Simulation summary

r2SCAN molecular dynamics predicts that one impact of a neutral 50 eV Ar atom on α-cristobalite SiO2(101) with 4.9 single silanols per nm² (incident along the normal, on a line that passes 0.60 Å from H 0.1 Å above the top and 1.31 Å from O 0.3 Å below the top, slab at 0 K) (remark: not checked against measurements; a longer run might end differently; the slab is thin for this impact; one trajectory, not a mean) has a relaxed depth of the remaining Ar relative to the host's highest atom, positive below of 3.4 Å, a distance from the Ar that stays to the nearest O atom (after relaxing) of 2.60 Å, a number of the slab's original bonds that stay broken between surviving atoms after relaxing of 1 and a number of new bonds in the slab between the atoms that remain, after relaxing of 1.